DFT results

AM05 gives germanium substituting for tin (4-fold site) in BaIr2Sn2 [Cmme] (1 in every 12 substituted) an electronic DOS in a window of about ±0.4 eV centered on the Fermi energy of 0.602 states/eV per atom.
r²SCAN gives selenium substituting for antimony in CsK2Sb [Fm-3m] (1 in every 8 substituted) (remark: doubtful) a substitutional energy of -0.2 eV.